Simulation summary

Rh3Pt in P63/mmc, hexagonal | DFT (LDA) | density of states within about 0.2 eV of the Fermi level: 1.880 states/eV per atom
GaAl2N2As in P1, triclinic, neutral Al vacancy (next to 1 N), 24 atoms/cell | DFT (PBEsol) | density of states within about 0.4 eV of the Fermi level: 0.175 states/eV per atom
Heusler YAu2In in Fm-3m, (110) surface, 4.9 Å film | hybrid DFT (HSE06) | theoretical band gap: 0.00 eV
TiSiC2 in P-4m2, tetragonal, P-on-C substitution, 12.5% P-doped | SOGGA (remark: doubtful) | net spin moment of the cell: 0.125 μB | largest spin moment on one atom: 0.023 μB
AsS2 in P-3m1, trigonal | r2SCAN+D3(BJ) | density of states within about 0.4 eV of the Fermi level: 0.422 states/eV per atom
Pd3PtGe2 in C2/c, monoclinic, Si-on-Ge substitution, 1 in every 8 substituted | DFT (r2SCAN) | substitution energy: -0.53 eV
Fe5Co in P-3m1, trigonal, Zn-on-Co substitution, 25% Zn-doped | DFT (PBEsol) (remark: doubtful: it relaxed to a cell whose proportions differ from the given one's by over 8%) | density of states within about 0.4 eV of the Fermi level: 1.340 states/eV per atom | spin polarisation near the Fermi level: 0.72 % | net spin moment of the cell: 1.336 μB | largest spin moment on one atom: 0.917 μB
Ga3As2Sb in P-4m2, tetragonal, neutral Sb-on-As antisite (site 3 of 3), supercell size: 24 atoms, reference: pure elements | WC (remark: doubtful: it includes the strain energy of another functional's geometry) | formation energy: 0.58 eV
MgNi2Te3 in P6322, hexagonal | DFT (LDA) (remark: doubtful: it includes the strain energy of another functional's geometry) | formation energy: -0.25 eV per atom
Co3Ga(100) slab in I4/mmm, tetragonal, slab thickness = 5.4 Å | r2SCAN+rVV10 | surface energy: 2.22 J/m²
TaNbNi in Fmmm, neutral Ta vacancy, 36-atom cell, from the pure elements | vdW-DF2 (remark: doubtful: it includes the strain energy of another functional's geometry) | formation energy: 1.78 eV
Hf3Sn2S2Se8 in P-3m1, Ga substituting for Sn, 1 in 6 | DFT (PBEsol) (remark: doubtful) | net spin moment of the cell: 0.000 μB | largest spin moment on one atom: 0.000 μB